First-principles data

La2FeIr4Si3 (P-4m2, No. 115) was studied in PBEsol+DMFT (remark: not the ground state), where its largest lasting moment of a d shell in the paramagnet equals 2.035 μB and its largest instantaneous moment of a d shell equals 2.470 μB.
BaLaFeRuO6 (I-4, No. 82) was studied in mBEEF, where its density of states within about 0.2 eV of the Fermi level equals 0.230 states/eV per atom, its spin polarisation near the Fermi level equals -100 % and its largest spin moment on one atom equals 3.961 μB.